Bi2NbTi5 (I4/mmm)
functional: r²SCAN
density of states at the Fermi level: 0.88 per eV per atom

GaInO6Te (P-31c)
functional: r²SCAN with spin–orbit coupling
valence-band spin-splitting energy: 0.00 meV
VB spin-splitting coefficient α: 0.00 eV Å
CB spin splitting: 0.00 meV
conduction band spin splitting parameter α_c: 0.00 eV Å

S5Sn4 (I4/m)
functional: r²SCAN+rVV10
5s-projected local density of states at the Fermi level per eV per tin atom: 0.26
5p-projected local density of states at the Fermi level per eV per tin atom: 0.12
3p-projected local density of states at the Fermi level per eV per sulfur atom: 0.32

Ti2I3Cl (Pmn21)
functional: r²SCAN+U+rVV10
magnetic moment per atom: 0.0 μB per atom

CoYZn (Amm2)
functional: r²SCAN
volume per atom: 18 A^3/atom

GaMgSn2 (Cmmm)
functional: r²SCAN
absorption cross section per unit volume of a small sphere in water from 400 to 700 nm: 5.9 μm²/μm³
absorption cross section per unit volume of a small sphere in water from 700 to 1350 nm: 1.4 μm²/μm³

ScHfCo2 (Fm-3m)
functional: r²SCAN
occupation n_3d per Sc atom: 2.0
occupied Sc 3d band center relative to the Fermi level: -2.07 eV
occupation n_5d per Hf atom: 3.2
occupied Hf 5d band center relative to the Fermi level: -2.30 eV
occupation n_3d per Co atom: 7.8
occupied Co 3d band center relative to the Fermi level: -2.06 eV

HfPd12In3 (P4/mmm)
functional: r²SCAN
real relative permittivity (n² − k²) at 633 nm: -2.3
Im(ε) at 633 nm: 36